Calculated properties

At the ωB97M-V/SMD//B3LYP-D4 level, the wet-etch reaction in which liquid water breaks the Ge-Ge bond of germanium modeled as a Ge(GeH3)(OH)2-GeH3 cluster (microsolvated by 4 additional waters, in pure water, associative channel) (remark: this method missed its lab check) shows a G(reactant complex) − G(separated reactants) at 25 °C of 13.0 kJ/mol, a Gibbs free energy of the first intermediate (adduct) relative to the separated reactants at 25 °C of 99.6 kJ/mol, a second-intermediate free energy referenced to the free reactants (bond broken, entering group bonded to the centre, 25 °C) of 134.1 kJ/mol and a G(product complex) − G(separated reactants) at 25 °C of 8.8 kJ/mol.

At the DFT-HSE06 level, an O atom (bonded to 4 Hf at 2.05 to 2.30 Å; 2.5 Å from the defect's centre; 3.4 Å into the amorphous HfO2 from the interface) at an O vacancy (charge +2; 2.7 Å into the amorphous HfO2 from the interface) in a stack of (001)Si/HfO2 structure (remark: one small model of the interface; includes a wider rearrangement of the stack; atoms move off their sites) shows a q_IAO(O) in the ground state of -0.77 e.

According to r2SCAN ΔSCF, an O atom (neighbours Zn at 1.93 Å (which has 4 O), In at 2.06 Å (5 O), In at 2.14 Å (6 O); 3.21 Å from the defect) at an O vacancy holding one H (charge +1; as H on metal; the missing O was bonded to 3 Zn; nearest metals Zn at 1.7 Å, Zn at 1.8 Å, Zn at 2.7 Å, Zn at 2.9 Å and Zn at 3.2 Å) in amorphous InZnO_x (In/Zn = 1/2) (remark: not checked against measurements; a learned potential made the glass; without the cell's charged background, about 0.2 eV higher per unit of positive charge) has a XPS chemical shift ΔE_b of the O 1s level relative to its mean in the defect-free film of -0.88 eV.

At the DFT-r2SCAN level, an O atom (neighbours Ga at 1.88 Å (which has 3 O), Zn at 1.95 Å (4 O), Zn at 2.01 Å (4 O), Zn at 2.17 Å (4 O); 3.53 Å from the defect) at an O vacancy holding one H (charge 0; as H on metal; the missing O was bonded to 2 Ga and 1 Zn; nearest metals Zn at 1.6 Å, Ga at 1.9 Å, Ga at 2.1 Å, Zn at 3.1 Å and Zn at 3.5 Å) in amorphous GaZnO_x (Ga/Zn = 1/2) (remark: a learned potential made the glass; this form is never the stable one in HSE06) shows a local s spin magnetization inside the PAW sphere of 0.006 electrons and an atomic p spin population (PAW sphere) of 0.075 electrons.

At the HSE06 on r2SCAN+rVV10 geometries level, Al dopant on the Hf site at the 180° (010) domain wall in orthorhombic Pca2_1 HfO2 (in-register polar layers, tetragonal pattern unchanged, biaxial strain -2% in the plane normal to the polar axis, defect charge -1, non-polar parent-cell position (0, 0, 0), 1 defect/52 Å² of wall) (remark: not checked against measurements; uncorrected for its images' field, which can attract the wall) shows a magnitude of the energy change of the defect from one domain to the other of 0.000 eV.

At the DFT-r2SCAN level, a F interstitial defect paired with Be incorporated on the Ga sublattice in wurtzite GaN (P63mc) (charge -1, Cs symmetry, local vibrational mode: the 3rd highest of 7, mostly of atoms other than the defect's F and Be) (remark: may lie within the host's longitudinal optical band) shows a mode kinetic energy fraction on N at 1.79 Å from the defect's Be of 0.38, a mode kinetic energy fraction on N at 1.80 Å from the defect's Be of 0.38 and a fraction of the mode's kinetic energy localized on the defect's F atom of 0.03.

According to PBE0-D3(BJ)/SMD//B3LYP-D4, OH⁻-mediated Zr–O bond scission in the ZrO2 model cluster Zr(OH)3-OZr(OH)3 in water (+1 explicit H2O, [etchant] = 1 M, hydrolytic route) (remark: this method missed its lab check; includes the metal's uptake of water; the metal may hold too few waters; with so few waters the separated reactants lie too high, so the etchant seems too reactive; forms with a further bridge, which can be much lower, were left out) has a G(reactant complex) − G(separated reactants) at 25 °C of -79.8 kJ/mol, a free energy barrier to Zr–O bond breaking measured from the isolated reactants at 25 °C of -30.0 kJ/mol and a G(product complex) − G(separated reactants) at 25 °C of -35.7 kJ/mol.

According to r2SCAN-D4/SMD//B3LYP-D4, the aqueous cleavage of the Ge-O bond of Ge(OH)3-OSiH3 (a cluster model of SiGe's oxide) by acid hydrolysis with H3O⁺ (6 further explicit waters, etchant at 1 mol/L, associative path) (remark: this method missed its lab check; the change with temperature is unreliable; probably too high, as the hydronium must stay beside the bond) has a log10 of the per-bond transition state theory rate in s⁻¹ at 80 °C in 1 M etchant of 5.7 and a log10 of the per-bond transition state theory rate in s⁻¹ at 160 °C in 1 M etchant of 5.0.